Calculations on L12 TiRh₃ (+3% uniaxial strain along [111]) with HSE03 (remark: without LO-TO splitting) yield a highest zone-center phonon frequency of 244 cm⁻¹.

Calculations on PdNi5 (P-6m2) with DFT (LDA) yield a volume of 10.9 Å³ per atom.